DFT results

According to SevenNet-0 (machine-learned potential), NbMo2CN2 in #156 (remark: without LO-TO splitting) has a highest Γ-point phonon frequency of 725 cm⁻¹.
According to rev-vdW-DF2, Ti5NbN6 in #164 (+2.25% [1-100] uniaxial strain) has a density of states within about 0.4 eV of the Fermi energy of 0.449 states/eV per atom.
At the PET-OMat-S (machine-learned potential) level, BiRuV2O6 in R3 (remark: not the ground state) shows an elastic stiffness c44 of 47.72 GPa.
At the LDA level, SnPb2Si3Ge6 in #157 shows a volume per atom of 24.3 Å^3/atom.
At the HSE06@PBE level, Al2AsSbO8 in #16 (with the lattice vectors of Al2AsPO8) shows a calculated minimum direct band gap of 4.791 eV.
According to MEAM (force field), Fe3Co in #65 (-1.5% [010] uniaxial strain) has an E(ε) − E(0) of 1.726 meV/atom and a uniaxial stress (+ tensile, − compressive) of -3.134 GPa.
According to r2SCAN, PdNiGeSi in #11 ((001) plane strained biaxially by +4.5%) has a density of states within about 0.2 eV of the Fermi energy of 0.317 states/eV per atom.
According to PBEsol, LiSbS2 in #47 (at 4 GPa) has a density of states within about 0.2 eV of the Fermi energy of 0.348 states/eV per atom and an average electron speed at the Fermi level of 5.410 10⁵ m/s.
According to PBE, TiNiSi2 in P4/mmm has a volume per atom of 12.8 Å^3/atom.
According to SevenNet-l3i5 (machine-learned potential), ordered Ta0.4Nb0.6C in #12 (remark: without LO-TO splitting) has a highest Γ-point phonon frequency of 640 cm⁻¹.
According to PET-OMat-S (machine-learned potential), LiCoNbO4 in #95 has a volume per atom of 11.4 Å^3/atom.
At the r2SCAN level, VNbO4 in #65 (↑↓↑↓ spin stacking of (010) planes) shows a magnetic moment per atom of 0.00 Bohr magnetons per atom.